Calculated properties

Crystal & Symmetry & Method & Mean density of states in a window of roughly ±0.4 eV centred on E$_F$ [states/eV per atom] \\
\hline
Be$_{17}$Hf$_2$ & R$\bar{3}$m & LDA & 0.154 \\